Computed values

crystal, space group, system, functional, remark, result
monoclinic Ga₂O₃, -, "titanium on the gallium site paired with silicon on the gallium site (Ti(Ga)–Si(Ga)), charge +1, at a 4-fold site of Ga and a 6-fold site of Ga, Cs symmetry, local vibrational mode: the 3rd highest of 4", DFT-r2SCAN, "its lab check passed, but had no case like this", isotope shift of the harmonic wavenumber (³⁰Si in place of ²⁸Si at the defect's Si) -8.8 cm-1
pristine monoclinic HfO₂(1̄11), -, "Cl atom (bonded to 2 Hf of the surface) of the adsorbed product of the step ZrCl4 → ZrCl3* + Cl*, coverage 0.76 per nm²", r²SCAN on r²SCAN+rVV10 geometries, the product may have lower forms, "Bader charge of Cl (ground state) -0.70 e; Bader charge of Cl (with the core hole, counting its charge) 0.03 e; adsorbate's gain of Bader electrons with the core hole (which overstates the charge transfer) 0.22"
α-cristobalite SiO2(101) with 4.9 single silanols per nm², -, "reaction B-O-H* + InMe3 → B-O-InMe2* + CH4 (next cycle's ligand exchange; following O-H* + BCl3 → O-BCl2* + HCl and then O-BCl2* + H2O → O-BCl(OH)* + HCl and then O-BCl(OH)* + H2O → O-B(OH)2* + HCl; the grafted B is bonded to one O of the surface), 1.63 nm² cell", r²SCAN+rVV10, other bonds change too, length of the new In-O bond in the product 2.47 Å
reaction Ti(cyclo[CCHCHCHCH])(Cp)* → Ti(Cp)* + cyclo[CCHCHCHCH]* on Si/Ti-terminated Ti5Si3(0001), -, -, rev-vdW-DF2, "this method puts whole depositions too far uphill; the program warned about an electronic state; an adsorbate's ring lies on the surface, and has nearly left its metal", reaction energy (each species adsorbed separately) 0.05 eV
bare (111)-oriented Ir, -, "loss peak (mostly the symmetric C-H stretch of CH3 bonded to Ir) in the infrared difference spectrum (after less before, reacting groups only, field normal to the surface, 20 cm-1 line width) of the step Me* + H* → CH4 (earlier: CH4 dissociates at a bond to H), 1.0 nm² cell", r²SCAN+rVV10, such values missed their lab check in r2SCAN+rVV10; the product may have lower forms, harmonic wavenumber 3002 cm-1
oxidation of the Ge–Se bond in the GeSe cluster model GeH₂(OH)-SeGeH₃ by H₂O₂ in aqueous solution, -, "3 further explicit waters, etchant at 1 mol/L, an alternative to the lowest path found, multistep oxidation", ωB97M-V/SMD//B3LYP-D4, "this method missed its lab check; probably too high, as this functional overestimates saddles with a long O-O bond", Gibbs energy barrier at 25 °C (largest rise from the reactants or any minimum reached first) 148.4 kJ/mol
O diffusion along the coincidence interface of Rh(111) with β-Si3N4(0001), -, "matched at 25:3 surface cells, rotated by 30°, Si3N4 strained by 2% and 2%", RPBE, "the same calculation in r2SCAN missed its lab check; an idealized interface; metastable, as the host can rebuild around the defect", segregation energy from its most stable site in bulk Rh (negative if bound) -2.63 eV
amorphous In-Zn mixed oxide with a molar In-to-Zn ratio of 2:1, -, "In atom (bonded to 4 O; to 5 O without the defect; 2.52 Å from the defect) at an O vacancy (charge +2; the missing O was bonded to 1 In and 3 Zn; nearest metals Zn at 1.9 Å, Zn at 2.3 Å, Zn at 2.4 Å, In at 2.5 Å and In at 3.3 Å)", DFT-r2SCAN, "such values missed their lab check, which had only other elements; a learned potential made the glass", quadrupole coupling C_Q of ¹¹⁵In 94 MHz; field-gradient asymmetry η 0.81
amorphous In-Ga-Zn oxide (In:Ga:Zn = 1:3:2), -, "O atom (bonded to 1 In, 1 Ga and 1 Zn; to 1 In, 2 Ga and 1 Zn without the defect; 2.78 Å from the defect) at an O vacancy (charge 0; the missing O was bonded to 1 Ga and 3 Zn; nearest metals Zn at 1.2 Å, Ga at 1.4 Å, Zn at 3.0 Å, Zn at 3.2 Å and Ga at 3.2 Å)", LAK on r²SCAN geometries, such values missed their lab check; a learned potential made the glass; includes a lasting rearrangement of the glass, quadrupole coupling C_Q of ¹⁷O 2.23 MHz
amorphous In-Zn oxide (In:Zn = 1:2), -, "O atom (bonded to 4 Zn; 3.90 Å from the defect) at interstitial H (charge -1; as H on metal; nearest metals In at 1.9 Å, Zn at 2.0 Å, In at 2.2 Å, In at 3.2 Å and In at 3.2 Å)", LAK on r²SCAN geometries, such values missed their lab check; a learned potential made the glass; usually not the lowest form at this charge, quadrupole coupling C_Q of ¹⁷O -3.80 MHz
"B-substituted GaN (P63mc, Ga-site dopant fraction 2.78%, dopant concentration 1.2×10²¹ cm⁻³)", -, "periodic array of neutral dopants, at the undoped r2SCAN lattice, no spin-orbit coupling", DFT-r2SCAN, not checked against measurements, shift of the valence band edge on doping (aligned at the host's cores) 0.018 eV; spectral weight kept by the valence band edge 96 %; share of the valence band edge on B 0.1 %; shift of the conduction band edge on doping (aligned at the host's cores) -0.035 eV; spectral weight kept by the conduction band edge 99 %; share of the conduction band edge on B 0.9 %
alpha-Al2O3, R-3c, "Ca on Al's site next to Si on Al's site, charge +1, spin 1/2, about C1 symmetry, nucleus: Ca with 6 O at 2.06 to 2.36 Å, part of the defect, 4.07 Å from the atom with the most spin", DD-PBE0 on HSE06 geometries, -, quadrupole coupling eQVzz/h of ⁴³Ca -5.08 MHz; net spin on the atom (in its Voronoi cell) 0.015 electrons
a Si vacancy near the interface of Si3N4 on Si(001), -, "5.4 Å into the Si from interface 1, at a site bonded to 4 Si", DFT-HSE06, one site in one model; one charge is only metastable; this method missed its lab check, transition level above valence band of Si (+2/+1) -0.13 eV; transition level below conduction band of Si (+2/+1) 1.25 eV; transition level above valence band of amorphous Si3N4 (+2/+1) 1.42 eV; transition level below conduction band of amorphous Si3N4 (+2/+1) 3.03 eV; transition level above valence band of Si (+1/0) -0.13 eV; transition level below conduction band of Si (+1/0) 1.25 eV
monoclinic (P21/c) Hf0.5Zr0.5O2 with Pr on 12.5% of the cation sites and compensating vacancies on 3.12% of the O sites, -, "stress-free, one quasi-random Hf14Zr14Pr4O62 cell", r²SCAN+rVV10, -, mean Born effective charge of Pr 4.14 e; mean Born effective charge of Hf 5.13 e; mean Born effective charge of Zr 5.19 e; mean Born effective charge of O -2.60 e
the gas-phase protolysis NbF2I3 + HI → NbFI4 + HF, -, -, CCSD(T)//ωB97X-D3(BJ), the same calculation in ωB97M-V missed its lab check on transition metals' reaction enthalpies, reaction enthalpy at 298 K 28.4 kJ/mol
F diffusion along the Σ11 (332)[1-10] symmetric tilt grain boundary in bcc W, -, -, RPBE, the same calculation in r2SCAN missed its lab check, segregation energy from its most stable site in bulk W (negative if bound) -2.71 eV
polar orthorhombic (Pca21) ZrO₂ with Pr on 12.5% of the cation sites and compensating vacancies on 3.12% of the O sites, -, "stress-free, one quasi-random Zr28Pr4O62 cell", r²SCAN+rVV10, not checked against measurements; the polar phase is strongly distorted, lattice constant a 5.262 Å; lattice constant b 5.135 Å; lattice constant c 5.181 Å
GaN, -, "manganese on the gallium site paired with aluminum on the gallium site (Mn(Ga)–Al(Ga)), charge -1, spin 5/2, about C1 symmetry, nucleus: N with 3 Ga at 1.90 to 1.91 Å and 1 Mn at 2.08 Å, 2.08 Å from the atom with the most spin", r²SCAN on HSE06 geometries, -, quadrupole coupling eQVzz/h of ¹⁴N -1.49 MHz; net spin on the atom (in its Voronoi cell) 0.076 electrons
amorphous InGaZnO₄, -, "H atom (of a hydroxyl; nearest O at 0.970 and 2.41 Å; its O has Zn at 2.03 Å (which has 4 O), Zn at 2.07 Å (5 O), In at 2.35 Å (6 O)) at interstitial H (charge +1; as a hydroxyl; nearest metals In at 2.5 Å, Zn at 2.5 Å, Zn at 2.5 Å, Ga at 2.8 Å and Zn at 3.1 Å)", DFT-r2SCAN, "such values missed their lab check, which had only other elements; a learned potential made the glass", quadrupole coupling C_Q of ²H 0.289 MHz; field-gradient asymmetry η 0.02
single oxygen vacancy near the interface between (100)-oriented orthorhombic HfO₂ and the amorphous SiO₂ beneath it, -, "5.7 Å into the amorphous SiO2 from interface 1, at a site bonded to 2 Si, Fermi level at the VBM of orthorhombic HfO2, against O2 molecules", HISS, one site in one model; includes a wider rearrangement of the stack; not checked against measurements, formation energy (charge +2) -0.34 eV; formation energy (charge +1) 3.35 eV
amorphous Ga-Zn mixed oxide with a molar Ga-to-Zn ratio of 1:1, -, "O atom (bonded to 1 Ga and 3 Zn; 2.52 Å from the defect) at an O vacancy (charge +2; the missing O was bonded to 1 Ga and 3 Zn; nearest metals Ga at 2.1 Å, Zn at 2.2 Å, Zn at 2.3 Å, Zn at 2.4 Å and Zn at 3.7 Å)", DFT-r2SCAN, such values missed their lab check; a learned potential made the glass, quadrupole coupling C_Q of ¹⁷O 2.23 MHz; field-gradient asymmetry η 0.27
a-CaMgSi₂O₆, -, "reaction Si-O + NH3 → Si-NH2 + H-O of one molecule with one Si-O bond, at one 1.65 Å bond picked for a low product, with the attacked Si bonded to 4 O, and the leaving O to 1 Si and 2 Mg at angles of 113° and 125° to the bond", transition-state theory on r²SCAN+rVV10, "not checked against measurements; a learned potential made the glass; other bonds change too; the search is unsure in glasses with a metal; includes the molecule's move from another atom, where it may react more easily; no tunnelling or back reaction", "log10 of the rate constant in s⁻¹ (once the molecule is beside the bond, 400 °C) -4.5; log10 of the rate constant in s⁻¹ (once the molecule is beside the bond, 900 °C) 2.5"
the reaction N2O* → NO* + N* on Ru(0001) precovered with 3.1 Me-amd per nm², -, "1.59 nm² cell, Me-amd: N,N'-dimethylacetamidinate", harmonic transition-state theory on RPBE//rev-vdW-DF2, -, "log10 of the reaction probability per collision from the gas (300 °C, if the layer doesn't block it) -7.5"
AlEt3 adsorbed on bare bixbyite In2O3(111), -, "coverage 0.56 per nm², reacted: split into AlC4H10 (on O) and C2H5 (on O), 1 Al-C bond opened", RPBE-D3//r²SCAN+rVV10, "not checked against measurements; electrons probably enter the slab's conduction band, so it's sensitive to the cell and method; counts from the monomer, though the vapour can be largely dimers; other products may be lower", reactive adsorption energy from the gas (negative if exothermic) -3.13 eV
GaAs, F-43m, "interstitial Ni at the Ga core of the 90° Shockley partial, Burgers vector 1/6⟨112⟩, line along ⟨110⟩, glide plane (111), core structure: glide set, with the double-period reconstruction, one defect per 16.0 Å of line", dielectric-dependent r²SCAN hybrid on r²SCAN geometries, "the same calculation in r2SCAN missed its lab check in Si; includes the potential of a charged line, which depends on the cell", "binding energy to the dislocation (positive if they attract, Fermi level at mid-gap, charge +1 at the core and 0 in the bulk) 1.00 eV"
RhF₆* → RhF₅* + F* on Rh(111) precovered with 7.9 CO/nm², -, 1.01 nm² cell, RPBE//rev-vdW-DF2, any barrier to entering the layer is left out, energy of the transition state relative to the gas-phase reactant -0.70 eV
LaCl₃(101̄0) surface, -, "reaction La* + DME(g) → La(DME)* (DME = 1,2-dimethoxyethane) at a top La atom (originally bonded to 8 Cl), 1.96 nm² cell", rev-vdW-DF2//r²SCAN+rVV10, not checked against measurements, reaction energy of the ligand's uptake -1.17 eV
cubic SiC, F4̄3m, "under a constant hydrostatic tension of 2 GPa, in tension along [100], other stresses relaxed, stress and strain counted from the hydrostatic state", DFT-r2SCAN, -, true tensile stress (at 1% tensile strain) 3.52 GPa; true tensile stress (at 2.5% tensile strain) 8.95 GPa; true tensile stress (at 5% tensile strain) 18.3 GPa; true tensile stress (at 7.5% tensile strain) 27.9 GPa; true tensile stress (at 10% tensile strain) 37.4 GPa; true tensile stress (at 12.5% tensile strain) 46.7 GPa
"(100) surface of silicon, initially bare with p(2×2) buckled dimers, after addition of 13.5 fluorine atoms per square nanometer", -, "one impact of a neutral 35 eV Ar atom, incident along the normal, aimed at a point 0.1 Å from the highest Si atom, on a line that passes 1.30 Å from F 0.8 Å above the top and 1.50 Å from F 0.6 Å above the top, slab at 0 K, depths below the host's highest atom, negative above it", r²SCAN molecular dynamics, "one trajectory, not a mean", depth of the projectile (at 1 fs) -3.75 Å; depth of the projectile (at 6 fs) -3.10 Å; depth of the projectile (at 11 fs) -2.45 Å; depth of the projectile (at 16.4 fs) -1.81 Å; depth of the projectile (at 21.8 fs) -1.33 Å; depth of the projectile (at 27.8 fs) -1.19 Å
"thermal ALD of TaN on N-terminated ε-TaN(10-11) from Ta(CH3)3Cl2, then NH3, then H2", -, "doses: 10 Pa for 2 s then 100 Pa for 10 s then 100 Pa for 10 s, with 5 s purges", a mean-field microkinetic model on r²SCAN+rVV10//rev-vdW-DF2 (worse than guessing on published processes), "this model missed its lab check; the model lacks some of a nitride's states, so a lack of growth may be false; growth from the precursor alone may be false; the model has no sink for the precursor's carbon, so any that stays limits growth; self-limited growth; the amount may depend on the film's assumed reach", net N growth per cycle (400 °C) 2.8 atoms/nm²; net Ta growth per cycle (400 °C) 2.7 atoms/nm²
dissociation of adsorbed CH₃OH into adsorbed CH₃O and H on Mo(321) with 1.2 preadsorbed ethylbenzene molecules per nm², -, "1.67 nm² cell, PhEt: ethylbenzene", r²SCAN+rVV10//rev-vdW-DF2, the same calculation in rev-vdW-DF2 missed its lab check on clean surfaces' barriers; any barrier to entering the layer is left out, energy of the transition state relative to the gas-phase reactant -0.74 eV
h-BN-like bulk AlN (layers kept flat) with 8.33% cation-site Ti and 8.33% anion-site C substitution, -, "stress-free, one quasi-random Al44Ti4C4N44 cell", DFT-PBEsol, not checked against measurements, lattice constant a 3.326 Å; lattice constant c 4.172 Å